First-principles data

- Si4TaTi [P2_1/m], +1% biaxial strain in the (001) plane: WC computed Eg 0.00 eV
- Ge, sheet: LDA (remark: doubtful) density of states N(E) averaged over approximately EF ± 0.2 eV 0.153 states/eV per atom
- rock salt titanium(IV) carbide, at 6 GPa: r2SCAN length of lattice vector a 4.301 Å, crystallographic density Dx 4.998 g/cm^3, mean nearest-neighbour distance 2.151 Å, shortest bond length from Ti to its first coordination sphere 2.151 Å, longest Ti bond length in the first coordination shell 2.151 Å, relative volume change -2.179 % [experimental value: TiC (Fm-3m) at ambient pressure: a = 4.328 Å (X-ray diffraction), density = 4.9 g/cm³ (fibre)]
- GaIn2P3 [P3m1]: PBEsol effective mass of electrons 0.07 m₀
- Ba2Hf2Se3Te3 [P-6m2], at 2 GPa: LDA density of states N(E) averaged over approximately EF ± 0.2 eV 0.319 states/eV per atom
- Mo2N3W [P-3m1]: PBEsol density of states N(E) averaged over approximately EF ± 0.4 eV 0.453 states/eV per atom
- D0a MoNi3, +2.25% shear strain between [010] and [001]: MACE-MPA-0 (machine-learned potential) strain energy Es 2.019 meV per atom, stress in shear 2.398 GPa
- PbSi3Sn4 [Pmm2]: r2SCAN (remark: doubtful) density of states N(E) averaged over approximately EF ± 0.2 eV 0.078 states/eV per atom
- Al3AsSb2 [Cm]: PBEsol direction-averaged hole mass mh (harmonic mean) 0.189 m₀, E − E(Imm2 ordering) 8.040 meV per atom
- Al6P5As [P3m1], +2% biaxial strain in the (0001) plane, other dimensions held: PBEsol strain energy Es 10.17 meV per atom, average in-plane stress (tensile positive) 3.819 GPa
- ordered LiTa0.5Nb0.5O3 [R-3]: r2SCAN computed Eg 3.30 eV
- ordered AlTe0.5Se0.5 [R3m]: PET-OMAD-S+D3(BJ) (machine-learned potential) second-order elastic constant C44 2.79 GPa, ν_VRH 0.369
- AlInSe3 [Cm]: vdW-DF-cx direction-averaged hole mass mh (harmonic mean) 0.567 m₀
- ordered In0.5Ga0.5As0.5Sb0.5 [R3m]: PBEsol length of lattice vector a 4.314 Å, cell length c 21.11 Å, crystallographic density Dx 5.580 g/cm^3, mean nearest-neighbour distance 2.547 Å, shortest bond length from Sb to its first coordination sphere 2.643 Å, longest Sb bond length in the first coordination shell 2.822 Å
- CrO9Rb2Si3 [P1]: r2SCAN maximum site-projected spin moment 2.070 μB
- ordered W0.25Mo0.75S2 [P-6m2]: rVV10 crystallographic density Dx 5.431 g/cm^3, mean nearest-neighbour distance 2.437 Å, length of lattice vector a 3.215 Å, cell length c 24.88 Å, average of the 3 shortest interatomic distances from the S site 2.437 Å
- MgReS6Sr2 [I4/m]: MACE-MPA-0 (machine-learned potential) (remark: doubtful: it relaxed to a cell whose proportions differ from the given one's by over 8%) Voigt–Reuss–Hill shear modulus 20.84 GPa, VRH-averaged elastic modulus E 56.57 GPa, energy per atom referenced to the Fm-3m structure -84.44 meV per atom
- CdPbSe2 [R3m]: revPBE computed Eg^dir 1.411 eV
- MnO4V [Cmmm], +1% biaxial strain in the (001) plane: PET-OMat-S (machine-learned potential) average volume per atom 10.2 Å³/atom
- BaNi10Zr [P6/mmm], -1% biaxial strain in the (0001) plane: CHGNet 0.3.0 (machine-learned potential) strain energy Es 2.087 meV per atom, average in-plane stress (tensile positive) -2.348 GPa
- Sc2O2Se [I4/mmm], at 9 GPa: HSEsol computed Eg 2.00 eV
- As2GeK2 [Ibam]: PBE computed Eg^dir 0.940 eV
- Al2Ga2LuO12Sc3 [R3], +1.2% uniaxial strain along [0001]: r²SCANh computed Eg^dir 5.911 eV
- O8Si2SnTi [Pm]: PBEsol effective mass of electrons 1.10 m₀
- O10Ta3V [Pm]: PBE+U direction-averaged hole mass mh (harmonic mean) 2.796 m₀
- Ca2HfSnO6 [Fm-3m], on the lattice of Sr2HfSnO6: PBEsol mean nearest-neighbour distance 2.207 Å, average of the 12 shortest interatomic distances from the Ca site 2.883 Å
- ordered Sn0.8Ge0.2SSe [P3m1], -1.5% biaxial strain in the (0001) plane: PET-OMat-S+D3(BJ) (machine-learned potential) strain energy Es 4.472 meV per atom, average in-plane stress (tensile positive) -2.019 GPa
- Li2NbSe2 [P-4m2], +1.6% biaxial strain in the (001) plane: MACE-MPA-0 (machine-learned potential) (remark: doubtful: it relaxed to a cell whose proportions differ from the given one's by over 8%) strain energy Es 1.380 meV per atom, average in-plane stress (tensile positive) 0.655 GPa
- Cu2HgSiTe4 [Ama2]: r²SCAN+D3(BJ) direction-averaged hole mass mh (harmonic mean) 0.140 m₀
- Ge6SiSn5 [P31m], +2% biaxial strain in the (0001) plane, other dimensions held: PW91 strain energy Es 8.246 meV per atom, average in-plane stress (tensile positive) 2.264 GPa
- O6ScSn2Ta [P4/mmm]: PBEsol computed Eg 1.48 eV
- CGeSi2 [P3m1], at 8 GPa: PBEsol density of states N(E) averaged over approximately EF ± 0.4 eV 0.269 states/eV per atom